formula & symmetry & case & method & remark & computed band gap [eV] \\
\hline
orthorhombic ordered Sn$_{0.25}$Ge$_{0.5}$Si$_{0.25}$O$_2$ & #59 & - & GGA-PBEsol & - & 1.68 \\
Rb4PCl & Pmn21 & (100) surface, 8.0 Å film & GGA-PBEsol & doubtful: the gap is so narrow that the bands may be crossed or inverted & 0.03 \\